First-principles data

[DFT-PBEsol] Sb at the Mo(110)/TiN(111) coincidence interface with Ti-terminated TiN, one solute atom per 0.98 nm², matched at 14:13 surface cells, rotated by 0.8°, TiN strained by 0.2% and -2.7% (remark: the same calculation in r2SCAN missed its lab check; an idealized interface, with no sites tried inside the TiN): Rice-Wang embrittlement energy per solute atom, signed negative for embrittlers and positive for cohesion enhancers, solute ending up on the TiN fracture surface = -1.58 eV
[RPBE] Y at the Σ3 (110) twist grain boundary in bcc Mo, one solute atom per 0.84 nm² (remark: only its sign in r2SCAN was checked against measurements): effect of solute on work of separation, per solute atom, Rice-Wang (positive = cohesion-enhancing, negative = embrittling), ground-state solute site on either fracture surface = -2.44 eV
[DFT (r2SCAN)] P at the Σ11 (332)[1-10] symmetric tilt grain boundary of fcc Cu, one solute atom per 1.20 nm² (remark: only its sign was checked against measurements): effect of solute on work of separation, per solute atom, Rice-Wang (positive = cohesion-enhancing, negative = embrittling), ground-state solute site on either fracture surface = -0.85 eV, ΔW_sep per unit area with the solute on its preferred fracture surface, at the most stable site = -0.11 J/m^2
[RPBE] Ti at the Cu(111)/Mo(110) coincidence interface, one solute atom per 1.11 nm², matched at 10:8 surface cells, rotated by 5.3°, Mo strained by 0.3% and -1.7% (remark: the same calculation in r2SCAN missed its lab check; an idealized interface, with no sites tried inside the Mo; the conductor would break within itself first): free-surface minus interface segregation energy per solute atom (Rice-Wang, negative = embrittling), with the solute on the Cu fracture surface = 0.49 eV
[DFT (r2SCAN)] substitutional O on the N site at the Σ5 (310)/[001] STGB of rock-salt TiN, one solute atom per 0.57 nm² (remark: not checked against measurements): Rice-Wang change in cleavage work per impurity atom (negative when embrittling), impurity left in place on cleavage = 0.40 eV, change in work of separation per unit area (solute left in its as-cleaved position) = 0.11 J/m^2, E(solute at its as-cleaved free-surface site) − E(solute substituted in bulk TiN) = -0.23 eV
[DFT (r2SCAN)] B-for-Si substitution at the fluorite NiSi2 Σ3 (111)[1-10] STGB, one solute atom per 0.88 nm² (remark: not checked against measurements): effect of solute on work of separation, per solute atom, Rice-Wang (positive = cohesion-enhancing, negative = embrittling), ground-state solute site on either fracture surface = -0.32 eV, ΔW_sep per unit area with the solute on its preferred fracture surface, at the most stable site = -0.06 J/m^2, free-surface segregation energy ΔE_seg^FS in NiSi2, relative to the solute on a substitutional bulk site, for the most stable site on either fracture surface (negative = segregation favored) = -0.29 eV